hydroxylated m-HfO2(-111) with 2.3 terminal and 2.3 bridging OH groups per nm², band of the O-H stretch of hydrogen-bonded OH bonded to two Hf (the 3rd highest in wavenumber of 3 such; one mode per cell) at the reacting site after the step (O)2HfCl2* + H2O → (O)2HfCl(OH)* + HCl (earlier: HfCl4 binds at O-H and loses Cl as HCl, then the grafted group loses Cl as HCl to another O-H), cell area 1.3 nm²; r2SCAN+rVV10 (remark: the product may have lower forms); average length of the stretching bonds 0.997 angstrom; Cartesian IFC between the bonded atoms in the bond direction 34.1 eV/Å²; HB length (H...O) 1.73 angstrom
amorphous SiO2 with 4.1 OH per nm², band of the antisymmetric Si-O stretch of O bonded to two Si (one mode per cell) at the reacting site after the step O-H* + SiMe3(OEt) → O-SiMe3* + EtOH, 1.5 nm² cell; r2SCAN+rVV10 (remark: one small patch, and a learned potential made the glass; the product may have lower forms); average length of the stretching bonds 1.632 angstrom; Cartesian IFC between the bonded atoms in the bond direction 24.3 eV/Å²